With HSE06 ΔSCF on r²SCAN geometries, we obtain for Cl_O-F_O in corundum (Al2O3) (charge 0, atom: Cl with 4 Al at 2.18 to 2.34 Å, 9 O at 2.65 to 2.81 Å and 1 F at 2.67 Å, part of the defect) (remark: such values missed their lab check, which had only other elements) a Cl 2p core-level shift with respect to Cl_O in the +1 charge state of -0.55 eV.